Simulation summary

IIrTe (space group P2₁/m, No. 11) | r2SCAN+D3 | formation energy per atom -0.22 eV atom⁻¹
Cs₂HfS₂Se (space group Cmcm, No. 63) | r²SCAN | formation energy per atom -1.75 eV atom⁻¹
In₂PtTh (space group Cmcm, No. 63) | r²SCAN | ρ 11.84 g/cm3 | cohesive energy per atom 4.87 eV atom⁻¹ | total density of states (TDOS) at E_F 0.27 per eV per atom
O₃Rh₂ (space group P2₁/m, No. 11) | r²SCAN | total magnetic moment per atom 0.00 μB per atom
OSe₂U₂ (space group P2₁2₁2₁, No. 19) | r2SCAN+rVV10 | average volume per atom 23.0 Å3/atom
AcNaSe₂ (space group P6₃mc, No. 186) | r2SCAN+rVV10 | calculated band-gap energy 2.83 eV
CaGeSr (space group Pnma, No. 62) | HSE | calculated smallest direct gap 0.67 eV
B₂O₃ (space group C2, No. 5) | r²SCAN | total magnetic moment per atom 0.00 μB per atom
Cr₂F₇ (space group Imma, No. 74) | r²SCAN | ρ 3.27 g/cm3 | formation energy ΔE_cp relative to the most competing phases 19 meV/atom | cohesive energy per atom 4.32 eV atom⁻¹
Ag₂Se₃Sn (space group Cmc2₁, No. 36) | r2SCAN+rVV10 | shear modulus 10 GPa | E-modulus 29 GPa
Ba₂NbO₆Tl (space group R3̄, No. 148) | r2SCAN+rVV10 | average volume per atom 14.8 Å3/atom
Ag₂O₆RuV (space group R3̄, No. 148) | r2SCAN+U | formation energy per atom -1.30 eV atom⁻¹
CaBe5N4 (space group I-4) | r²SCAN | average volume per atom 7.7 Å3/atom
CeGdNi₄ (space group F4̄3m, No. 216) | r²SCAN | K_0 106 GPa
Ca2TeSe (space group P4/nmm) | r2SCAN+rVV10 | total magnetic moment per atom 0.00 μB per atom
Fe₂GeS₄ (space group I4̄2m, No. 121) | r2SCANh | average volume per atom 23.0 Å3/atom